{"formula": "Cd3Hg2Te5", "sg": "Imm2", "xc": "DFT-HSE06", "mean atomic volume [Å^3/atom]": 35}
{"formula": "orthorhombic ordered La2S0.5Se2.5", "sg": "No. 71", "xc": "DFT-r2SCAN", "computed min. direct gap [eV]": 1.126}
{"formula": "cubic perovskite strontium ferrate(IV)", "case": "Ge_{Fe}, 12.5% Ge-doped", "xc": "DFT-r2SCAN", "a-axis lattice constant [Å]": 3.829, "mean distance between the dopant and its 6 nearest neighbours [Å]": 1.898, "ΔV/V (per-atom volumes) [%]": 0.183}
{"formula": "monoclinic Sb6Se4Te5", "sg": "No. 12", "xc": "rVV10", "a-axis lattice constant [Å]": 20.28, "lattice parameter b [Å]": 4.272, "unit-cell parameter c [Å]": 14.09}
{"formula": "Ag5Al7", "sg": "Pm", "case": "neutral C interstitial, 24-atom cell, Al-rich", "xc": "PBEsol+D3(BJ)", "remark": "doubtful: it includes the strain energy of another functional's geometry", "formation energy E_f [eV]": 1.3}
{"formula": "delafossite CuGaO2", "sg": "R-3m", "case": "Mn substituting for Cu, 7.69% Mn", "xc": "PBEsol+DMFT", "largest local d moment surviving at long times in the paramagnet [Bohr magnetons]": 4.422, "largest instantaneous d-shell moment m_inst [Bohr magnetons]": 4.487}
{"formula": "trigonal Pb5SnS3Se3", "sg": "No. 156", "xc": "DFT-PBEsol", "elastic constant C33 [GPa]": 79.37, "elastic constant C44 [GPa]": 48.26, "Poisson's ratio from the Hill-averaged bulk and shear moduli": 0.264}
{"formula": "monoclinic CoNi7Ge4", "sg": "No. 6", "case": "Cu_{Ni} (site 2 of 7), site fraction 1/14", "xc": "DFT-HSE06", "electronic density of states near the Fermi level (within about 0.4 eV) [states/eV per atom]": 0.283}
{"formula": "rock-salt titanium monocarbide", "sg": "No. 225", "case": "Cd_{Ti}, site fraction 1/16", "xc": "optB86b-vdW", "remark": "doubtful: it includes the strain energy of another functional's geometry", "ΔE_sub [eV]": 7.5}
{"formula": "Mo2S2SeTe", "sg": "Cm", "xc": "DFT (LDA)", "remark": "doubtful", "conduction-band effective mass [m_0]": 0.59}
{"formula": "monoclinic Ni5Ga6", "sg": "No. 12", "case": "O_{i} (q = 0), Ni-rich limit, 33-atom supercell", "xc": "DFT-HSE06", "remark": "doubtful: it includes the strain energy of another functional's geometry", "formation energy E_f [eV]": 0.7}
{"formula": "In2SSe2", "sg": "C2/m", "xc": "rVV10", "conduction-band effective mass [m_0]": 0.10}
{"formula": "orthorhombic Ba2AuCu3As4", "sg": "No. 21", "xc": "DFT-r2SCAN", "a-axis lattice constant [Å]": 6.348, "lattice parameter b [Å]": 19.09, "unit-cell parameter c [Å]": 10.25}
{"formula": "beta-aluminium titanate", "case": "B_{Al}, site fraction 1/12", "xc": "DFT-PBEsol", "remark": "doubtful: the cell isn't fully relaxed", "ΔE_sub [eV]": 2.9}
{"formula": "cubic TiTaW2", "sg": "No. 216", "xc": "DFT-r2SCAN", "a-axis lattice constant [Å]": 6.397}
{"formula": "orthorhombic dicalcium cuprate", "sg": "No. 71", "case": "Y_{Ca}, 25% Y-doped", "xc": "PBEsol+U", "electronic density of states near the Fermi level (within about 0.4 eV) [states/eV per atom]": 0.220}
{"formula": "tetragonal Co2CuAl2", "sg": "No. 139", "case": "(110)-oriented surface, t_film = 4.0 Å", "xc": "PBEsol+DMFT", "largest local d moment surviving at long times in the paramagnet [Bohr magnetons]": 0.708, "largest instantaneous d-shell moment m_inst [Bohr magnetons]": 1.527, "quasiparticle mass enhancement 1/Z": 2.292}
{"formula": "tetragonal SrCaCuSb", "sg": "No. 119", "xc": "DFT-PBEsol", "θ_D from elastic constants [K]": 244.2}
{"formula": "tetragonal BaAu2ZnIn", "sg": "No. 119", "xc": "DFT-r2SCAN", "mean atomic volume [Å^3/atom]": 25}
{"formula": "tetragonal In4AlP3Sb2", "sg": "No. 119", "xc": "DFT-r2SCAN", "heat of formation [eV atom⁻¹]": -0.3}
{"formula": "Sc2Pd3Sn2", "sg": "R3m", "xc": "DFT (LDA)", "electronic density of states near the Fermi level (within about 0.2 eV) [states/eV per atom]": 0.678}
{"formula": "tetragonal Fe4CoSi", "sg": "No. 123", "xc": "DFT-PBEsol", "bulk modulus K [GPa]": 233}
{"formula": "tetragonal HfPdCu", "sg": "No. 107", "case": "(110)-oriented surface, t_film = 14.3 Å", "xc": "BLYP", "remark": "doubtful: it includes the strain energy of another functional's geometry", "specific surface energy [J m⁻²]": 1.3}
{"formula": "rhombohedral Al7P3As4", "sg": "No. 160", "case": "V_{Al} (q = 0) (site 1 of 7), 56-atom supercell", "xc": "r2SCAN+rVV10", "remark": "doubtful: the moment doesn't fit the electron count, so bands are partly filled on this k-mesh", "net magnetic moment of the simulation cell (spin only) [Bohr magnetons]": 1.222, "largest on-site spin moment [Bohr magnetons]": 0.386}